Calculated properties

The recoil ejection of Ru from the surface of O-modified Ru(0001) (4.0 O nm⁻² added to the bare surface) (θ = 0° kick along the outward normal to Ru, 9.804 eV, anchored by 9 Ru-Ru and 1 Ru-O bonds, 1.13 Å below the highest atom, 0.76 nm² cell, 0 K, single trajectory) was studied in r2SCAN molecular dynamics, where its attractive force drawing Ru back to the surface after 13.74 fs equals 4.01 eV/Å, its attractive force drawing Ru back to the surface after 25.51 fs equals 2.35 eV/Å, its attractive force drawing Ru back to the surface after 40.89 fs equals 2.60 eV/Å, its attractive force drawing Ru back to the surface after 58.16 fs equals 2.80 eV/Å, its attractive force drawing Ru back to the surface after 76.16 fs equals 2.18 eV/Å and its attractive force drawing Ru back to the surface after 97.16 fs equals 1.93 eV/Å.